{"formula": "SiClI2* dissociation into SiClI* and I* on the Si-terminated C49-TiSi2(021) surface (a < c < b)", "xc": "rev-vdW-DF2", "remark": "the barrier may be far too high, as the path may not begin at the reactant's lowest pose", "length of the breaking Si-I bond in the transition state [Å]": 3.59, "rigid-slab imaginary frequency at the first-order saddle point, given as a positive number [cm-1]": 107, "net charge on the adsorbate at the saddle point (Bader partitioning) [e]": -0.67, "ZPE correction to the forward barrier [eV]": -0.01}